crystal	space group	theory	result
Ga2SiS	I-42d	DFT-r2SCAN	C44 50.46 GPa; ν (Hill average) 0.253; polycrystalline longitudinal elastic wave velocity v_l 5.620 km s⁻¹; transverse elastic wave velocity in the polycrystal 3.233 km s⁻¹; Θ_D (elastic) 384.5 K
RbCrSe2	R3m	DFT-r2SCAN	C44 27.14 GPa; maximum atom-resolved spin moment 3.137 Bohr magnetons; ν (Hill average) 0.244; polycrystalline longitudinal elastic wave velocity v_l 4.210 km s⁻¹; transverse elastic wave velocity in the polycrystal 2.449 km s⁻¹; Θ_D (elastic) 277.1 K
Ti3TaC2N2	R-3m	SevenNet-l3i5 (machine-learned potential)	C44 178.0 GPa; ν (Hill average) 0.278; polycrystalline longitudinal elastic wave velocity v_l 8.286 km s⁻¹; transverse elastic wave velocity in the polycrystal 4.597 km s⁻¹; Θ_D (elastic) 703.3 K
LiFeHf2O6	R3	DFT-HSE06	C44 59.40 GPa; maximum atom-resolved spin moment 4.193 Bohr magnetons; ν (Hill average) 0.294; polycrystalline longitudinal elastic wave velocity v_l 5.666 km s⁻¹; transverse elastic wave velocity in the polycrystal 3.061 km s⁻¹; Θ_D (elastic) 452.2 K
Ti2TaMn	P4/mmm	MACE-MPA-0 (machine-learned potential)	C44 57.69 GPa; ν (Hill average) 0.408; polycrystalline longitudinal elastic wave velocity v_l 4.971 km s⁻¹; transverse elastic wave velocity in the polycrystal 1.956 km s⁻¹; Θ_D (elastic) 266.0 K
PdAuNiSn2	P3m1	MACE-MPA-0 (machine-learned potential)	C44 21.82 GPa; ν (Hill average) 0.377; polycrystalline longitudinal elastic wave velocity v_l 3.662 km s⁻¹; transverse elastic wave velocity in the polycrystal 1.625 km s⁻¹; Θ_D (elastic) 205.7 K
Ir3Rh5Co8	P3m1	PET-OMat-S (machine-learned potential)	C44 101.7 GPa; ν (Hill average) 0.248
Ca2Pd6Sb3	P-62m	PET-OMat-S (machine-learned potential)	C44 22.12 GPa; ν (Hill average) 0.408; polycrystalline longitudinal elastic wave velocity v_l 3.573 km s⁻¹; transverse elastic wave velocity in the polycrystal 1.410 km s⁻¹; Θ_D (elastic) 171.2 K
ScAgSe2	P-3m1	MACE-MPA-0 (machine-learned potential)	C44 11.01 GPa; ν (Hill average) 0.369; polycrystalline longitudinal elastic wave velocity v_l 3.804 km s⁻¹; transverse elastic wave velocity in the polycrystal 1.734 km s⁻¹; Θ_D (elastic) 207.5 K
Hf4GeSi	P4/mcc	PET-OMat-S (machine-learned potential)	C44 106.7 GPa; ν (Hill average) 0.227; polycrystalline longitudinal elastic wave velocity v_l 4.619 km s⁻¹; transverse elastic wave velocity in the polycrystal 2.744 km s⁻¹; Θ_D (elastic) 338.5 K
Zr2Si2TeSe	P4mm	DFT-PBEsol	C44 70.98 GPa; ν (Hill average) 0.202; polycrystalline longitudinal elastic wave velocity v_l 5.365 km s⁻¹; transverse elastic wave velocity in the polycrystal 3.279 km s⁻¹; Θ_D (elastic) 400.2 K
BeCd4Se4S	I-4	PET-OMAD-S+D3(BJ) (machine-learned potential)	C44 27.77 GPa; largest normal-mode wavenumber at the simulation cell's Brillouin-zone center 480.5 cm⁻¹; alloy formation enthalpy from the I-4 parent compounds BeCd4Se5 and BeCd4S5 4.787 meV per atom; ν (Hill average) 0.357; polycrystalline longitudinal elastic wave velocity v_l 3.954 km s⁻¹; transverse elastic wave velocity in the polycrystal 1.864 km s⁻¹